Calculated properties

- Fe2Rh4InGa (P4/mmm): DFT-r2SCAN shortest Fe–Rh distance 2.59 Å, shortest Rh–Ga distance 2.59 Å, shortest Rh–In distance 2.70 Å
- CaAl$_{2}$Si$_{2}$O$_{7}$(OH)$_{2}$·H$_{2}$O (Pna2$_{1}$): DFT-r2SCAN shortest H–O distance 0.96 Å, shortest Si–O distance 1.61 Å, shortest Al–O distance 1.87 Å, shortest Ca–O distance 2.35 Å
- C$_{15}$H$_{14}$N$_{2}$O$_{2}$ (P$\bar{1}$): r2SCAN+rVV10 shortest H–O distance 0.99 Å, shortest H–N distance 1.03 Å, shortest C–H distance 1.08 Å, shortest C–O distance 1.23 Å, shortest C–N distance 1.35 Å, C–C nearest-neighbor distance 1.38 Å
- C$_{18}$H$_{8}$Cl$_{2}$F$_{3}$N$_{5}$O$_{2}$ (P$\bar{1}$): r2SCAN+rVV10 shortest C–H distance 1.08 Å, shortest C–N distance 1.16 Å, shortest O–N distance 1.23 Å, shortest C–F distance 1.34 Å, N–N nearest-neighbor distance 1.34 Å, C–C nearest-neighbor distance 1.38 Å